At the r²SCAN+U level, wurtzite CoO [P63mc] shows a density of 5.21 g/cm³ and an energy above competing phases of -79 meV/atom. Measurements on CoO (cubic, Fm-3m) find a density of 6.43 g/cm³.